Calculated properties

DFT (r2SCAN) run on InGaZnO4 with an amorphous structure, Zn atom (bonded to 4 O; 2.80 Å from the defect) at an O vacancy holding two H (charge +2; as one H on metal and a hydroxyl; the missing O was bonded to 3 In and 1 Zn; nearest metals Zn at 1.7 Å, In at 2.2 Å, In at 2.3 Å, In at 2.5 Å and Zn at 3.0 Å) (remark: such values missed their lab check; a learned potential made the glass) finished: nuclear quadrupole coupling constant C_Q of ⁶⁷Zn = 22.6 MHz, electric field gradient asymmetry parameter = 0.40